| Compound | System | Theory | Remark | Result |
|---|---|---|---|---|
| the reaction CO2* → CO* + O* on Mo(110) precovered with 7.1 CO per nm² | 1.12 nm² cell | harmonic transition-state theory on r2SCAN+rVV10//rev-vdW-DF2 | the same calculation in rev-vdW-DF2 missed its lab check on clean surfaces' barriers; any barrier to entering the layer is left out; no saddle, as the path falls straight to the products | log10(reaction probability per collision from the gas) at 300 °C, site blocking by the layer ignored 0.0 |
| the reaction Ru(EtCp)(dmpd)* → Ru(EtCp)* + dmpd* on Ru(0001) precovered with 1.3 dmpd per nm² | 1.59 nm² cell, dmpd: 2,4-dimethylpentadienyl | harmonic transition-state theory on r2SCAN+rVV10//rev-vdW-DF2 | the same calculation in rev-vdW-DF2 missed its lab check on clean surfaces' barriers; any barrier to entering the layer is left out; only an estimate, as no saddle converged; may be too fast, as any rise to the separated fragments isn't counted | log10(reaction probability per collision from the gas) at 300 °C, site blocking by the layer ignored -1.0 |
| reaction Ni(tmeda)Cl2* → Ni(CH3N(CH2)CH2CH2N(CH3)CH3)Cl2* + H* on Al/Ni-terminated NiAl(110) precovered with 6.1 Cl per nm² | 1.64 nm² cell, tmeda: tetramethylethylenediamine | harmonic transition-state theory on RPBE//rev-vdW-DF2 | the search may have missed a lower arrangement of the layer; the barrier may be too low, as DFT didn't follow the whole path; any barrier to entering the layer is left out; may be too fast, as any rise to the separated fragments isn't counted; may be bound too weakly, as this method favours another spin | log10(reaction probability per collision from the gas) at 300 °C, site blocking by the layer ignored -16.5 |
| reaction Ir(acac)(CO)2* → Ir(acac)(CO)* + CO* on Ir(111) precovered with 6.2 CH3 per nm² | 1.61 nm² cell, acac: acetylacetonate | harmonic transition-state theory on RPBE//rev-vdW-DF2 | may be too fast, as any rise to the separated fragments isn't counted | log10(reaction probability per collision from the gas) at 300 °C, site blocking by the layer ignored -20.3 |
| the reaction N2H4* → NH2NH* + H* on Rh(111) precovered with 4.0 NH per nm² | 1.01 nm² cell | harmonic transition-state theory on optB88-vdW//rev-vdW-DF2 | the same calculation in rev-vdW-DF2 missed its lab check on clean surfaces' barriers; any barrier to entering the layer is left out | log10(reaction probability per collision from the gas) at 300 °C, site blocking by the layer ignored -0.5 |
| reaction SiH2Cl2* → SiH2Cl* + Cl* on Si-terminated C54-TiSi2(111) precovered with 10.3 Cl per nm² | 1.36 nm² cell | harmonic transition-state theory on optB88-vdW//rev-vdW-DF2 | the same calculation in rev-vdW-DF2 missed its lab check on clean surfaces' barriers; the layer has a lower arrangement that the search missed; the surface itself rearranges; counts from the reactant's rearranged layer; may include a further rebuilding of the surface; only an estimate, as no saddle converged | log10(reaction probability per collision from the gas) at 300 °C, site blocking by the layer ignored -31.4 |
| the reaction CH4* → CH3* + H* on Al-terminated RuAl(100) precovered with 5.6 CH3 per nm² | 1.07 nm² cell | harmonic transition-state theory on RPBE//rev-vdW-DF2 | - | log10(reaction probability per collision from the gas) at 300 °C, site blocking by the layer ignored -19.4 |
| reaction Cu(acac)2* → Cu(acac)* + acac* on Al-terminated θ-CuAl2(001) precovered with 21.9 Cu per nm² | 1.83 nm² cell, acac: acetylacetonate | harmonic transition-state theory on optB88-vdW//rev-vdW-DF2 | the same calculation in rev-vdW-DF2 missed its lab check on clean surfaces' barriers; the barrier may be far too high, as the path may not begin at the reactant's lowest pose; the surface itself rearranges; counts from the reactant's rearranged layer; the layer is metastable; may be too fast, as any rise to the separated fragments isn't counted | base-10 logarithm of the reactive sticking coefficient at 300 °C 0.0 |
| the reaction SiH2I2* → SiH2I* + I* on Si-terminated tetragonal MoSi2(112) precovered with 16.9 Si per nm² | 1.24 nm² cell | harmonic transition-state theory on RPBE//rev-vdW-DF2 | the layer has a lower arrangement that the search missed; the surface itself rearranges; counts from the reactant's rearranged layer | base-10 logarithm of the reactive sticking coefficient at 300 °C -10.3 |
| elementary step ScCl3* → ScCl2* + Cl* on Al3Sc(111) (Al/Sc termination, Sc precoverage 10.3 nm⁻²) | 1.16 nm² cell | harmonic transition-state theory on optB88-vdW//rev-vdW-DF2 | the same calculation in rev-vdW-DF2 missed its lab check on clean surfaces' barriers; may be too fast, as any rise to the separated fragments isn't counted | base-10 logarithm of the reactive sticking coefficient at 300 °C 0.0 |
| elementary step AlFI2* → AlI2* + F* at the Al/Rh-terminated (110) surface of RhAl | - | harmonic transition-state theory on rev-vdW-DF2 | this method missed its lab check on barriers; only an estimate, as no saddle converged | base-10 logarithm of the reactive sticking coefficient at 300 °C 0.0 |